Computed values

formula; space group; functional; remark; total magnetic moment per atom [Bohr magnetons per atom]
rhombohedral TcCo2Ga4; R-3m; r²SCAN; the magnetic order is undecided; 0.00
orthorhombic Sc4AsS2; Cmcm; r2SCAN+rVV10; -; 0.00
hexagonal SrRh3Zn2; P6/mmm; r²SCAN; -; 0.00
tetragonal Ba3Pb2O7; I4/mmm; r²SCAN; -; 0.00
rhombohedral SbTe7S16; R-3m; HSE06+D3; -; 0.00
monoclinic Ca2Nd2FeNb3O14; P2/c; r²SCAN; 4f moments left out; 0.00
KLaTiO4; P4/nmm; r²SCAN; -; 0.00
tetragonal Pt5GaP; P4/mmm; r²SCAN; -; 0.00
PtGe64; R-3m; r²SCAN; -; 0.00
tetragonal Sr2As; I4/mmm; r²SCAN; -; 0.00
Fe3Ni4Ga; I4/mmm; r²SCAN; -; 1.40
orthorhombic LaTi2N2; Immm; r²SCAN; -; 0.00
triclinic Ag16BiAl15Te8Se24; P1; HSEsol; -; 0.00
tetragonal HfTa4Mo5; P4/mmm; r²SCAN; -; 0.00
Ti2TaO6; C2/m; r2SCAN+U; -; 0.00
orthorhombic Ca5BC4Cl3; Cmcm; r2SCAN+rVV10; -; 0.00
monoclinic Ca16RuSi7O32; Cm; r2SCAN0; -; 0.00
orthorhombic SrPtIn2; Cmcm; r2SCAN+rVV10; -; 0.00
tetragonal Mn3O2F4; P42/mnm; r2SCAN+U; -; 0.00
orthorhombic ScReAl; Imma; r²SCAN; -; 0.00
orthorhombic Pd2Cd; Pnma; r²SCAN; -; 0.00
Ba3In2(PO4)4; P21/c; HSE; -; 0.00
rhombohedral GaAl3O6; R-3; r2SCAN+rVV10; -; 0.00
LiInS2; Pna21; r2SCAN+rVV10; -; 0.00